formula, space group, theory, absorptive part of the interband relative permittivity at 0.5 eV, absorptive part of the interband relative permittivity at 0.75 eV, absorptive part of the interband relative permittivity at 1 eV, absorptive part of the interband relative permittivity at 1.25 eV, absorptive part of the interband relative permittivity at 1.5 eV, absorptive part of the interband relative permittivity at 2 eV
LaRu₂RhGa₄, R3̄m, r²SCAN, 49, 34, 27, 25, 20, 15